With r²SCAN+rVV10, we obtain for the band of the rock of CH3 bonded to Si (the higher in wavenumber of 2 such; 4 modes per cell) at the reacting site after the step O-H* + SiMe3(NC4H8) → O-SiMe2(NC4H8)* + CH4 on low-cristobalite SiO₂(101) (single-silanol coverage: 4.9 nm⁻²) (A_cell = 1.6 nm²) (remark: the product may have lower forms) a proportion of the band due to the named motion of 43 %.